Simulation summary

Calculations on an F atom (in F2N; bonded to N; one of 2 alike) of reacted NF3 (split into F2N (on Ge) and F (on Ge)) on bare Ge(100), with buckled dimers (p(2×2)) (coverage 0.78 per nm²) with r²SCAN ΔSCF on r²SCAN+rVV10 geometries (remark: not checked against measurements; other products may be lower; less sure, as electrons probably drifted into a level that the hole pulls down) yield a ΔBE(F 1s) vs. F bonded to N in NF₃(g) of -4.47 eV and a F 1s core-level shift minus its initial-state part, relative to F bonded to N in gas-phase NF₃ of -2.83 eV.